First-principles data

1. Cu [Fm-3m], Ru-P pair (Ru on Cu's site and P on Cu's site), 108-site supercell, 4.43 Å apart, on lattice sites 4.37 Å apart, sharing 2 host neighbours: r2SCAN excess relaxation volume of the pair over the two separated defects combined -0.1 Å3, largest displacement among the host lattice atoms 0.04 angstrom, QTAIM atomic charge q(Ru) -0.25 e, shortest Ru-Cu interatomic distance 2.55 angstrom, Ru off-site displacement 0.02 angstrom, QTAIM atomic charge q(P) -0.56 e